Calculated properties

Q: What does r2SCAN-D4/SMD//B3LYP-D4 give for Si–Si bond cleavage in the silicon cluster model SiH3-SiH3 by HF2⁻ in aqueous solution (6 additional explicit water molecules, 1 M etchant, associative pathway, not the lowest path found) (remark: this method missed its lab check)?
A: The ΔG‡ at 25 °C (maximum rise in G from the reactants or any prior minimum) is 102.3 kJ mol⁻¹.

Q: What does r2SCAN+rVV10 give for layered hexagonal (held flat) AlN with Ca on 16.7% of the cation sites and Ge on 16.7% of the cation sites (stress-free, one quasi-random Al32Ca8Ge8N48 cell)?
A: The mean Bader charge on Al atoms is 2.50 e, the mean Bader charge on Ca atoms is 1.40 e, the mean Bader charge on Ge atoms is 2.05 e and the mean Bader charge on N atoms is -2.25 e.

Q: What does optB88-vdW//rev-vdW-DF2 give for SiI2N(CH3)2/MoSi2(110) (tetragonal phase, Mo/Si-terminated) (remark: the same calculation in rev-vdW-DF2 missed its lab check; an adsorbate has partly split; some starts fell apart, so it may be short-lived)?
A: The E_form relative to CH4, NH3, SiH4, HI and H2 gases is -2.86 eV.

Task: estimate the r2SCAN+rVV10 result for the reaction Al(CH3)2* → AlCH3* + CH3* (decomposition of an adsorbed fragment; the group's CH3 moves to a surface Ga atom that is two bonds from its site, and its Al atom bonds to a surface As atom that is bonded to its site) at a threefold atom at the trench's edge and the dimer atom that it bears (Ga-CH3 and As-Al(CH3)2) on otherwise clean GaAs(001)-β2(2×4) (2.55 nm² cell) (remark: this method missed its lab check on barriers; the surface rearranged as it relaxed).
Answer: activation barrier 1.05 eV and barrier for the reverse reaction 0.52 eV

Q: What does DFT-HSE06 give for a Pt-for-Al substitution in α-alumina (net magnetization 1 μB (q = 0), 2 μB (q = -1)) (remark: from an extrapolated curve; such barriers missed their lab check, and real ones can be far lower)?
A: The classical hole capture barrier at charge -1 from the configuration coordinate diagram is 1.55 eV.

Q: What does LAK on r2SCAN geometries give for an O atom (neighbours Ga at 1.85 Å (which has 5 O), In at 2.10 Å (4 O), In at 2.11 Å (5 O); 2.75 Å from the defect) at an O vacancy holding one H (charge 0; as H on metal; the missing O was bonded to 2 In and 1 Ga; nearest metals In at 1.7 Å, In at 2.1 Å, Ga at 2.9 Å, Zn at 3.0 Å and Ga at 3.1 Å) in a-InGaZnO4 at a low density of 5.53 g/cm³ (remark: a learned potential made the glass; it may ionize in a larger cell; this form is never the stable one in HSE06)?
A: The s-projected atomic spin population (PAW sphere) is 0.006 electrons and the on-site p spin magnetisation within the PAW radius is 0.057 electrons.

Q: What does PBEsol ΔSCF on HSE06 geometries give for a Si atom (bonded to 1 H at 1.53 Å and 3 O at 1.58 to 1.60 Å; bonded to the added H; 3.4 Å into the amorphous SiO2 from the interface) at an O vacancy with added 2 H (charge +2; 1.1 Å into the amorphous SiO2 from the interface) in a stack of model 2 of an amorphous SiO2 film on amorphous InGaZnO4 (remark: atoms' shifts narrowly missed their lab check; one small model of the interface; the frozen core made Si's shifts 12% too large in test molecules)?
A: The E_B(Si 2p, with defect) − E_B(Si 2p, same atom without defect) is 1.54 eV, the Si 2p chemical shift due to initial-state effects, relative to the same atom in the defect-free system is 1.78 eV and the final-state (screening) contribution to the Si 2p binding energy shift relative to the same atom in the defect-free structure is -0.24 eV.

Task: estimate the LAK ΔSCF on r2SCAN geometries result for a Hf atom (bonded to 6 O at 2.02 to 2.19 Å; 2.0 Å from the defect's centre; 3.4 Å into the monoclinic HfO2(010) from the electrode's outer plane) at an O vacancy (4.1 Å into the monoclinic HfO2(010) from the electrode's outer plane) in a stack of TiN(001)/monoclinic HfO2(010)/TiN(001) capacitor with excess oxygen (7.5 atoms/nm²) (remark: atoms' shifts narrowly missed their lab check; one small model of the interface; includes a wider rearrangement of the stack; atoms move off their sites; the defect has rebonded away from its first site; a lower structure may be missing; the shift's zero is unsure by a few tenths of an eV; the frozen core made Hf's shifts 21% too large in test molecules).
Answer: Hf 4f CLS vs. the average BE 3–5.5 Å from the metal in defect-free m-HfO2(010) 0.17 eV

Task: estimate the RPBE on r2SCAN geometries result for Ge diffusion by exchange with a vacancy in Al1 C1 Ta2 (P63/mmc) (Al-site substitutional–vacancy pair, vacancy also on the Al site) (remark: the same calculation in r2SCAN missed its lab check).
Answer: extrinsic diffusion activation energy (fixed vacancy concentration) 0.48 eV

Q: What does optB88-vdW on rev-vdW-DF2 geometries give for an ordered monolayer of the phosphonic acid C10H6F17O3P (R-PO(OH)2 → RPO3H* + ½ H2, R = 1H,1H,2H,2H-perfluorodecyl) on bare Re(0001) (remark: not checked against measurements; a small difference, which magnifies errors)?
A: The ΔE per added molecule (2.54 → 3.05 molecules/nm², ΔE < 0 favorable) is -4.1 eV and the ΔE per added molecule (3.05 → 3.81 molecules/nm², ΔE < 0 favorable) is -3.8 eV.

Task: estimate the LAK on r2SCAN geometries result for an O atom (bonded to 3 Ga; 2.53 Å from the defect) at interstitial H (charge -1; as H on metal; nearest metals Zn at 1.7 Å, Ga at 1.8 Å, Zn at 3.1 Å, Zn at 3.2 Å and Ga at 3.2 Å) in amorphous Ga-Zn mixed oxide with a molar Ga-to-Zn ratio of 1:1 (remark: such values missed their lab check; a learned potential made the glass; usually not the lowest form at this charge).
Answer: ¹⁷O quadrupolar coupling constant C_Q 5.62 MHz

Task: estimate the PBEsol on HSE06 geometries result for a S-for-O substitution next to the Cu interstitial in monoclinic hafnium oxide (P21/c) (charge +2, spin 1/2, on the O site with 3 Hf at a mean 2.08 Å, about C1 symmetry, nucleus: Hf with 7 O at 2.04 to 2.20 Å, 3.0 Å from the atom with the most spin) (remark: hardly checked against measurements for such a metal; the isotropic part lacks core polarization).
Answer: isotropic hyperfine coupling constant of ¹⁷⁷Hf -3.24 MHz and ¹⁷⁷Hf anisotropic hyperfine parameter b (A∥ = a + 2b) 0.41 MHz